Calculated properties

compound  case  theory  remark  result
Zn_Si near the a-SiO2/a-InGaZnO4 interface  1.0 Å deep in the a-SiO2 layer measured from interface 1, bonded to 4 O  HSE06 hybrid DFT  one site in one model; this method missed its lab check  a_iso (17O, atom with the most spin, q = 0) -24.6 MHz
interstitial O near the a-Al2O3/a-In3GaZn2O8 interface  in a-In3GaZn2O8, 2.8 Å from interface 1, bonded to 1 In, 1 O and 1 Zn for q = +2, to 1 Al, 2 In and 1 Zn for q = -2  HSE06 hybrid DFT  one site in one model; its depth differs with its charge; this method missed its lab check  a_iso (17O, atom with the most spin, q = -1) -45.7 MHz